DFT results

V₄MnIr₅ (space group P4/mmm), tantalum at the vanadium position (Ta(V)) (site 2 of 2), 25% Ta doping | PBEsol+SOC | density of states within about 0.4 eV of the Fermi level: 1.076 states/eV per atom | net spin moment of the cell: 2.849 μB | largest spin moment on one atom: 2.772 μB | largest orbital moment on one atom, in size: 0.036 μB
PdIn (space group Pm-3m), aluminum at the indium position (Al(In)), 1 of 16 replaced | vdW-DF2 | density of states within about 0.4 eV of the Fermi level: 0.378 states/eV per atom
Pt₃B₂ (space group R-3c), carbon at the boron position (C(B)), 1 of 16 replaced | HSEsol | density of states within about 0.4 eV of the Fermi level: 0.126 states/eV per atom
HfTi5N5 (space group C2/m), Zr substituting for Ti (site 1 of 3), 20% Zr | DFT-HSE06 | density of states within about 0.4 eV of the Fermi level: 0.329 states/eV per atom